DFT results

- adsorbed Ru(CO)₅ on Al/Ru-terminated RuAl(110): rev-vdW-DF2 (remark: a pose with a barely broken bond is lower; some starts fell apart, so it may be short-lived) ΔE_ZPE upon adsorption -0.06 eV, adsorbate net charge from Bader charge analysis -2.16 e, Δφ on adsorption at 1.77 nm² per adsorbate 0.43 eV, highest harmonic wavenumber of the adsorbate 2022 cm-1
- neutral Ga–N bond hydrolysis in GaCl₂(H₂O)–NHGa(OH)₂(H₂O) (GaN cluster model) in water, hydrolyzed in pure water, 3 more waters included explicitly: LC-ωPBE-D3(BJ)/SMD//B3LYP-D4 (remark: this method missed its lab check; includes the metal's uptake of water; the metal may hold too few waters; forms with a further bridge, which can be much lower, were left out) free energy of the pre-reaction complex with respect to the isolated reactants at 25 °C 5.4 kJ mol⁻¹, ΔG(separated reactants → TS) at 25 °C for Ga–N rupture 58.6 kJ mol⁻¹, Gibbs free energy of the product complex relative to the separated reactants at 25 °C -21.6 kJ mol⁻¹
- bismuth adatom on ruthenium (101̄0): PBEsol (remark: the same calculation in r2SCAN+rVV10 missed its lab check on metal adatoms) Ead, free-atom reference (negative for exothermic adsorption) -5.136 eV
- amorphous 1:1:2 indium-gallium-zinc oxide, In atom (neighbours O at 2.15, 2.16, 2.19, 2.20, 2.33 and 2.60 Å; nearest metal Zn at 3.16 Å; 3.96 Å from the defect) at an O vacancy holding one H (charge 0; as H on metal; the missing O was bonded to 1 In, 1 Ga and 1 Zn; nearest metals In at 2.0 Å, Zn at 2.2 Å, Ga at 2.4 Å, Zn at 3.1 Å and Zn at 3.2 Å): LAK on r²SCAN geometries (remark: not checked against measurements; a learned potential made the glass; it may ionize in a larger cell; the isotropic part lacks core polarization; this form is never the stable one in HSE06) isotropic hyperfine parameter a for In-115 129 MHz, ¹¹⁵In HFCC (smallest-magnitude principal component) 127 MHz, A_mid(¹¹⁵In) (hyperfine principal value of intermediate magnitude) 127 MHz, principal value of A(¹¹⁵In) with the largest magnitude 133 MHz
- HfO2 in Pca21, C on O's site next to a vacancy of O, charge +3, spin 1/2, on the O site with 3 Hf at a mean 2.10 Å and the O site with 4 Hf at a mean 2.18 Å, about C1 symmetry, nucleus: O with 3 Hf at 2.03 to 2.14 Å, 2.66 Å from the atom with the most spin: HSE06 (remark: the electron may be partly the host's own) p contribution to the site's PAW-sphere spin magnetisation 0.024 electrons
- polar orthorhombic (Pca21) ZrO2 with Tb on 6.25% of the cation sites and compensating vacancies on 1.56% of the O sites, stress-free, one quasi-random Zr30Tb2O63 cell, uniform polarization reversal with oxygen crossing the cation planes, through Pbcm: r²SCAN+rVV10 (remark: not checked against measurements) polarization switching barrier 143.2 meV per formula unit, energy of the polarization-reversed state with respect to the starting state, for a fixed dopant arrangement 15.2 meV per formula unit, half the switched polarization along c 67.5 μC cm⁻²
- cubic indium(III) oxide, (V_In–Mo_In) defect complex, charge +1, spin 1/2, on the In site with 6 O at a mean 2.18 Å and the In site with 6 O at a mean 2.19 Å, about C1 symmetry, nucleus: Mo with 6 O at 1.75 to 2.20 Å, part of the defect, 5.45 Å from the atom with the most spin: DD-PBE0 on HSE06 geometries (remark: not checked against measurements; this charge is never the stable one) eQV_zz/h for ⁹⁵Mo -6.90 MHz
- As at the Ga site near the cation-terminated In₀.₅Ga₀.₅As(001) interface with Al₂O₃ on top, In₀.₅Ga₀.₅As side of interface 2 with Al₂O₃ (lower In₀.₅Ga₀.₅As(001) face, cation-terminated), distance 9.3 Å: HSE06 (remark: one site in one model; shallow levels aren't counted) q(EF = E_VBM), In₀.₅Ga₀.₅As 2 e, favored charge state under n-type-limit conditions, EF = EC of In₀.₅Ga₀.₅As 0.00 e